| crystal | theory | result |
|---|---|---|
| film of Hf$_{3}$AlN(001) on Ag(111) | r2SCAN+rVV10 | ideal work of separation 2.51 J/m^2; shortest distance across the interface 2.54 Å; contact potential V$_{c}$ -0.56 eV |
| film of CuAlS$_{2}$(103) on CuInS$_{2}$(103) | r2SCAN+rVV10 | work of separation W$_{sep}$ 1.83 J/m^2; minimum film–substrate interatomic distance 2.27 Å; dipole at the interface -0.05 eV |